First-principles data

r2SCAN meta-GGA gives interstitial Br in Cu (Fm-3m) (another low site, Br next to 7 Cu, 1.57 Å from the nearest ideal Cu site) a smallest ħω of the three localized Br modes in a rigid host lattice of 23 meV, a second-lowest of the three local vibrational mode energies of Br (host atoms fixed) of 27 meV and a highest of the three localised-mode energies of bromine (frozen host) of 27 meV.